| Formula | Case | Theory | Result |
|---|---|---|---|
| [BaBr(H2O)7]+ in aqueous media | distorted dodecahedral, singlet | ωB97M-V/SMD//B3LYP-D4 with no outer waters | energy of the highest occupied molecular orbital -9.312 eV; E(LUMO) (may correspond to a diffuse state) 0.239 eV; continuum-model energy of solvation -347.8 kJ mol⁻¹; dipole moment about the center of mass 18.60 D |
| [WF2(OH)4]²⁻ in aqueous solution | octahedral triplet, two unpaired electrons | ωB97M-V/SMD//B3LYP-D4 with no outer waters | energy of the highest occupied molecular orbital -6.300 eV; E(LUMO) (may correspond to a diffuse state) 0.944 eV; continuum-model energy of solvation -908.0 kJ mol⁻¹; dipole moment about the center of mass 6.56 D |
| [WF3(OH)(H2O)2](aq) | octahedral triplet, two unpaired electrons | ωB97M-V/SMD//B3LYP-D4 with no outer waters | energy of the highest occupied molecular orbital -7.547 eV; E(LUMO) (may correspond to a diffuse state) 0.645 eV; continuum-model energy of solvation -173.8 kJ mol⁻¹; dipole moment 14.71 D |
| aqueous [PdI(H2O)3]⁺ | square planar, singlet | ωB97M-V/SMD//B3LYP-D4 with no outer waters | energy of the highest occupied molecular orbital -9.239 eV; E(LUMO) (may correspond to a diffuse state) -1.345 eV; continuum-model energy of solvation -335.0 kJ mol⁻¹; dipole moment about the center of mass 14.09 D |
| [Ti(C7H4O3)(OH)4]²⁻ in aqueous solution | octahedral, singlet, ligand bound by 1 carboxyl O and 1 phenolic O; ligand, in any protonation state: salicylate | ωB97M-V/SMD//B3LYP-D4 with no outer waters | energy of the highest occupied molecular orbital -8.118 eV; E(LUMO) (may correspond to a diffuse state) 0.779 eV; continuum-model energy of solvation -814.4 kJ mol⁻¹; dipole moment about the center of mass 9.63 D |
| [VO(C2H6O7P2)(H2O)3](aq) | distorted octahedral, doublet, ligand bound by 2 phosphoryl O, protonated at alcohol O and phosphoryl O ×2; ligand, in any protonation state: 1-hydroxyethane-1,1-diphosphonate | ωB97M-V/SMD//B3LYP-D4 with no outer waters | energy of the highest occupied molecular orbital -9.911 eV; E(LUMO) (may correspond to a diffuse state) 0.338 eV; continuum-model energy of solvation -319.6 kJ mol⁻¹; dipole moment 21.97 D |
| [WO(C2H4NO2)(OH)2(H2O)](aq) | distorted octahedral, doublet, ligand bound by 1 amine N and 1 carboxyl O; ligand, in any protonation state: glycinate | ωB97M-V/SMD//B3LYP-D4 with no outer waters | energy of the highest occupied molecular orbital -7.923 eV; E(LUMO) (may correspond to a diffuse state) 0.530 eV; continuum-model energy of solvation -216.6 kJ mol⁻¹; dipole moment 16.69 D |
| [Pt(C3H4N2)2(H2O)2]2+ (solvent: water) | square planar, singlet, ligand bound by 2 ring N, protonated at ring N ×2; ligand, in any protonation state: imidazole | ωB97M-V/SMD//B3LYP-D4 with no outer waters | energy of the highest occupied molecular orbital -9.445 eV; E(LUMO) (may correspond to a diffuse state) 0.453 eV; continuum-model energy of solvation -746.8 kJ mol⁻¹; dipole moment about the center of mass 1.84 D |